{"formula": "YSc₂N₃", "sg": "P3̄m1", "xc": "r2SCAN+rVV10", "elastic Debye temperature θD [K]": 783.8}
{"formula": "PbHgTe₂", "sg": "R3̄m", "xc": "DFT (LDA)", "elastic Debye temperature θD [K]": 160.0}
{"formula": "ordered In₀.₅Sc₀.₅N", "sg": "Cm", "xc": "DFT (r2SCAN)", "elastic Debye temperature θD [K]": 413.6}
{"formula": "zinc-blende CuCl", "sg": "F-43m", "case": "started as R3m", "measured": "Debye temperature 240 K (sphalerite, 300 K)", "xc": "DFT-PBEsol", "elastic Debye temperature θD [K]": 188.2}